DFT results

Calculations on U$_{2}$Fe$_{2}$C$_{3}$ (C2/m) with DFT-r2SCAN yield a density of 11.76 g/cm³, an energy above competing phases of 74 meV/atom, a cohesive energy of 6.27 eV/atom and a states at Fermi level of 0.24 per eV per atom. With DFT-PBEsol, we obtain for Zr$_{2}$NbVZn (I4mm) a density of 7.35 g/cm³, an energy above competing phases of 63 meV/atom and a states at Fermi level of 0.95 per eV per atom. With DFT-r2SCAN, we obtain for Nd$_{4}$Zn$_{12}$PbSnGe$_{4}$ (Pmm2) a density of 7.62 g/cm³, an energy above competing phases of 58 meV/atom and a states at Fermi level of 0.15 per eV per atom. Calculations on Te$_{3}$Se$_{3}$ (R3) with r²SCAN+rVV10 yield a density of 5.64 g/cm³, an energy above competing phases of 10 meV/atom and a cohesive energy of 2.61 eV/atom. Calculations on GeO2 (I41/amd) with DFT-r2SCAN yield a density of 5.60 g/cm³, an energy above competing phases of 83 meV/atom and a cohesive energy of 4.92 eV/atom. In the lab, GeO2 (phase not stated) shows a cohesive energy of 5.01 eV per atom (heats of formation). In the lab, GeO2 (rutile structure, P42/mnm) shows a density of 6.279 g/cm³ (298 K). With r²SCAN+rVV10, we obtain for SnSb$_{4}$ (R$\bar{3}$m) (spin polarisation off) a density of 6.66 g/cm³, a cohesive energy of 2.91 eV/atom and a states at Fermi level of 0.352 per eV per atom. Calculations on YBi$_{2}$Te$_{4}$ (R$\bar{3}$m) with rev-vdW-DF2 yield a density of 6.99 g/cm³, an energy above competing phases of 115 meV/atom and a states at Fermi level of 0.60 per eV per atom. Calculations on CuIn3P2Te2 (P-4m2) with r²SCAN+rVV10 yield a density of 5.46 g/cm³, an energy above competing phases of 12 meV/atom and a cohesive energy of 3.35 eV/atom. Calculations on MgCd (Cmmm) with DFT-r2SCAN yield a density of 5.43 g/cm³, an energy above competing phases of 8 meV/atom, a cohesive energy of 1.49 eV/atom and a states at Fermi level of 0.30 per eV per atom. With r²SCAN+rVV10, we obtain for Sn$_{2}$Se$_{3}$ (P$\bar{3}$m1) a density of 6.01 g/cm³, an energy above competing phases of 24 meV/atom, a cohesive energy of 3.41 eV/atom and a states at Fermi level of 0.32 per eV per atom. Calculations on HfTiO4 (P21) with DFT-r2SCAN yield a density of 7.85 g/cm³, an energy above competing phases of 70 meV/atom and a cohesive energy of 7.23 eV/atom. As measured, HfTiO4 (Pbcn) has a density of 7.21 g/cm³. Calculations on InMoS$_{2}$ (R$\bar{3}$m) with r²SCAN+rVV10 yield a density of 5.60 g/cm³, a cohesive energy of 4.41 eV/atom and a states at Fermi level of 0.211 per eV per atom.